In the lab, SiO2 (quartz, P3121) shows a band gap of 9.0 eV (approximate). Calculations on coesite (silica) with HSE06@PBE yield a calculated VBM–CBM gap of 7.70 eV.